Simulation summary

| crystal | symmetry | theory | result |
|---|---|---|---|
| La2CuInSe4 | Cmcm | r2SCAN+SOC | spin-orbit-induced spin splitting in the valence band 0.00 meV; valence-band spin-splitting coefficient α 0.00 eV Å; conduction-electron spin splitting 0.00 meV; SOC-induced spin-splitting parameter α (conduction band) 0.00 eV Å |
| Nb3PN | Cmcm | r²SCAN | absorption cross section per particle volume (C_abs/V) for a small sphere immersed in water, 400 to 700 nm 14 μm²/μm³; absorption cross section per particle volume (C_abs/V) for a small sphere immersed in water, 700 to 1350 nm 3.9 μm²/μm³ |
| LaIrGa | P-62m | r²SCAN | mass per unit volume 10.6 g/cc |
| Sr5Ga5Bi | P-6m2 | r²SCAN | mean energy of the filled bismuth 6p states measured from the Fermi level -2.56 eV |
| C7H6F2 | P21/c | r2SCAN+rVV10 | average Bader charge of C 0.13 e; average Bader charge of H 0.08 e; average Bader charge of F -0.68 e |
| RbKTcCl6 | P-31c | r2SCAN+rVV10 | minimum Tc–Cl interatomic distance 2.36 Å; minimum K–Cl interatomic distance 3.12 Å; minimum Rb–Cl interatomic distance 3.23 Å |
| RuIrF6 | P312 | r²SCAN | maximum sphere-projected spin moment 0.62 μ_B |
| K2FeF5 | C2/m | r2SCAN+U | bulk modulus B 40 GPa |
| moncheite (PtTe2) | - | r2SCAN+rVV10 | Pt 5d PDOS per atom integrated over occupied states 8.8; mean energy of the filled platinum 5d states measured from the Fermi level -4.34 eV; Te 5s PDOS per atom integrated over occupied states 1.9; mean energy of the filled tellurium 5s states measured from the Fermi level -12.08 eV; Te 5p PDOS per atom integrated over occupied states 4.1; mean energy of the filled tellurium 5p states measured from the Fermi level -3.95 eV |
| SnTaNbO6 | P-31c | r²SCAN | Vzz at the Nb nucleus 1.43 ×10²¹ V/m²; niobium electric field gradient (EFG) asymmetry parameter 0.00; absolute value of eQV_zz/h at the niobium nucleus 11.1 MHz; highest ν_NQR(Nb) 1.85 MHz; Vzz at the O nucleus 2.32 ×10²¹ V/m²; oxygen electric field gradient (EFG) asymmetry parameter 0.14 |
| FeNb2O6 | P21/c | r2SCAN+U | Fe 3d PDOS per atom integrated over occupied states 6.1; centroid of the occupied Fe 3d PDOS (E_VBM = 0) -3.55 eV; Nb 4d PDOS per atom integrated over occupied states 2.5; centroid of the occupied Nb 4d PDOS (E_VBM = 0) -5.50 eV; O 2p PDOS per atom integrated over occupied states 4.9; centroid of the occupied O 2p PDOS (E_VBM = 0) -4.27 eV |
| Y2NS | R-3m | r²SCAN | color coordinate L* 59; redness (a*) 22; yellowness (b*) 41; C* value in CIELAB color space 46 |
| Y2Ga2Al | Immm | r²SCAN | resistivity–mean free path product along the worst axis 28.6 ×10⁻¹⁶ Ω m²; spin polarization of the current -12 % |
| AuTeI | P21/c | r2SCAN+rVV10 | E_f -0.13 eV/atom |
| Ac2PuH8 | Immm | r²SCAN | Vzz at the Ac nucleus -5.65 ×10²¹ V/m²; actinium electric field gradient (EFG) asymmetry parameter 0.15 |
| C6H12Cl2MnN4O2 | P21/c | r2SCAN+rVV10 | stiffness matrix element C46 -0.7 GPa |